According to DFT (r2SCAN), Li3MgRh2O6 (C2/m) has a closest Rh–O contact distance of 2.04 Å, a closest Mg–O contact distance of 2.07 Å and a closest Li–O contact distance of 2.09 Å.
According to DFT (r2SCAN), Sc11Pd4Zn9 (Cmmm, No. 65) has a mean Bader effective charge QB of Sc of 1.50 e, a mean Bader effective charge QB of Pd of -1.58 e and a mean Bader effective charge QB of Zn of -1.13 e.
According to r2SCAN+rVV10, BaSrAuBi (F-43m, No. 216) has an E_form of -1.0 eV/atom.
According to DFT (r2SCAN), Zr5Au3S (P63/mcm, No. 193) has an atomic volume of 20 Å³/atom.
According to DFT (r2SCAN), CuMg14ZnO16 (P4/mmm, No. 123) has a mh* (ab plane) of 33 mₑ and a hole eff. mass (c direction) of 2.1 mₑ.
At the DFT (r2SCAN) level, Y3NiRh2 (P-3m1, No. 164) shows a mean Bader basin volume V_Bader of Y of 14.9 Å3, a mean Bader basin volume V_Bader of Ni of 21.3 Å3 and a mean Bader basin volume V_Bader of Rh of 26.2 Å3.
At the DFT (r2SCAN) level, Sc6IrSb2 (P-62m, No. 189) shows a shear modulus μ of 37.7 GPa, a Young's modulus of 98.2 GPa, a Poisson's ratio of 0.30, a crystallographic density Dx of 5.81 g/cm³, a B of 82.9 GPa and an A^U of 0.59.
At the DFT (r2SCAN) level, V4WCr3 (Pmmm, No. 47) shows a mean Bader effective charge QB of V of 0.54 e, a mean Bader effective charge QB of W of -1.06 e and a mean Bader effective charge QB of Cr of -0.36 e.
At the hybrid DFT (HSE06) level, YBi2O4I (P4/mmm, No. 123) shows a theoretical energy band gap of 2.2 eV.
At the DFT (r2SCAN) level, MgZnTi2O6 (R3) shows a number of 3d electrons per zinc atom in filled states of 9.9, a mean energy of the filled zinc 3d states measured from the valence band edge of -4.08 eV, a number of 3d electrons per titanium atom in filled states of 2.0, a mean energy of the filled titanium 3d states measured from the valence band edge of -2.88 eV, a number of 2p electrons per oxygen atom in filled states of 5.1 and a mean energy of the filled oxygen 2p states measured from the valence band edge of -2.19 eV.
At the DFT (r2SCAN) level, Ho3Co2Ge3 (Cmcm) shows a Ho 5d projected DOS at the Fermi level (states/eV per Ho atom) of 0.30, a Co 3d projected DOS at the Fermi level (states/eV per Co atom) of 0.52, a Ge 4s projected DOS at the Fermi level (states/eV per Ge atom) of 0.011 and a Ge 4p projected DOS at the Fermi level (states/eV per Ge atom) of 0.16.
According to DFT (r2SCAN), the Mössbauer hyperfine parameters of 119Sn in HfTi2Sn (Cmcm, No. 63) has a Sn IS vs. CaSnO3 or SnO2 of 1.49 mm/s, a quadrupole splitting ΔEQ of Sn of -0.37 mm/s, an electric field gradient (EFG) Vzz at tin nuclei of 3.96 ×10²¹ V/m² and an asymmetry parameter of the electric field gradient at Sn of 0.88.
At the r2SCAN shifted to the HSE06 gap level, Li2Mg2TeO6 (C2/m, No. 12) shows a threshold energy for direct absorption of 1 per micrometer of 5.53 eV, a theoretical absorption threshold measured from the band-gap energy of 0.45 eV, a threshold energy for direct absorption of 10 per micrometer of 6.01 eV, a direct-transition absorption coefficient α(589 nm) of 0.00 per μm and a η_max of an ideal 0.5 μm thick solar cell (direct transitions only) of 0.0 %.
At the DFT (r2SCAN) level, Ca4N2Te (Cmcm, No. 63) shows a 44 component of the elastic stiffness tensor in Voigt notation of 42.2 GPa, a 55 component of the elastic stiffness tensor in Voigt notation of 37.1 GPa and a 66 component of the elastic stiffness tensor in Voigt notation of 26.7 GPa.
According to DFT (r2SCAN), Sr2Zn4GaSi3 (P-4m2, No. 115) has a closest Zn–Si contact distance of 2.46 Å, a closest Zn–Ga contact distance of 2.57 Å and a closest Sr–Si contact distance of 3.24 Å.
At the hybrid DFT (HSE06) level, LaCu3Te3 (R-3, No. 148) shows a theoretical energy band gap of 1.2 eV.
According to r2SCAN+rVV10, BaMo3Te3 (P63/m) has an electric field gradient (EFG) Vzz at barium nuclei of 2.06 ×10²¹ V/m², an asymmetry parameter of the electric field gradient at Ba of 0.00, a magnitude of the Ba quadrupole coupling constant of 11.8 MHz, a highest pure quadrupole resonance frequency of barium of 5.89 MHz, an electric field gradient (EFG) Vzz at molybdenum nuclei of -6.89 ×10²¹ V/m² and an asymmetry parameter of the electric field gradient at Mo of 0.98.
According to DFT (r2SCAN), Ba2Mg6In (C2/m, No. 12) has an ε′(633 nm) of -10 and an ε″(633 nm) of 16.
According to DFT (r2SCAN), Ca7CoN6 (Pbcn, No. 60) has a spacing between the uppermost valence band and the next one of like spin of 0.00 eV.
According to DFT (r2SCAN), CaVO(AsO4) (P21) has a shear modulus μ of 53.8 GPa, a Young's modulus of 133 GPa, a Poisson's ratio of 0.23, a crystallographic density Dx of 4.15 g/cm³, a B of 78.2 GPa and an A^U of 0.35.
According to DFT (r2SCAN), SrCu6Al (Immm) has a R at λ = 450 nm of 59 %, a R at λ = 550 nm of 67 %, a R at λ = 633 nm of 75 % and a R at λ = 650 nm of 76 %.
At the hybrid DFT (HSE06) level, Ba4FeOs2O12 (R-3m, No. 166) shows a theoretical energy band gap of 0.0 eV.
According to DFT (r2SCAN), Ca3Ac2PuN6 (C2/m, No. 12) has an E_form of -1.2 eV/atom.
According to r2SCAN+rVV10 shifted to the HSE06 gap, Tl4Ce3S8 (R-3m, No. 166) has a n⊥c (λ = 589 nm) of 3.06 and a n (E ∥ c, λ = 589 nm) of 3.03.